alpha-LiBi by PBEsol => bulk modulus B 39 GPa
Sr2PbO4-type Cd2SnO4 by r2SCAN => bulk modulus B 158 GPa